DFT results

- Hf2SnS6, sheet: WC computed smallest direct gap 1.576 eV
- γ-Si3N4 (Fd-3m): GFN1-xTB (tight binding) electron effective mass 1.06 m_e [lab value: Si3N4 (amorphous): electron mass = 0.5 m_e (film, approximate value)]